1. the reaction Ti(N(CH3)2)2(CH3)Cl* → Ti(N(CH3)2)2Cl* + CH3* on Al-terminated Al3Ti(110): RPBE//rev-vdW-DF2 E$_a$ from the adsorbed reactant 0.33 eV